HfW₂Fe₉ (R3̄m), neutral Fe vacancy (6-fold site), 36 atoms per supercell by r²SCAN → average displacement of first-nearest-neighbor atoms away from the defect site -0.159 Å, largest displacement of a host atom 0.180 Å
MgTi2Pt2 (P4/mbm), (100) surface, 3.8 Å film by r2SCAN+SOC → surface energy γ 2.03 J/m2
La₆In₂Al (P6̄2m), (101̄0) facet, 7.3 Å thick film by HSE12s → vacuum work function 3.00 eV
YScPt₄Al₂ (P6̄m2), neutral Al vacancy, 32 atoms per supercell by r²SCAN → DOS within ~0.4 eV of E_F 0.467 states/eV per atom